r2SCAN predicts that Mg2PbN (0001) [P63/mmc] has a surface energy of 0.67 J/m².

r2SCAN+rVV10 predicts that the (100) surface of Zn4Al2Te5 [I41/amd] has a surface energy of 0.56 J/m².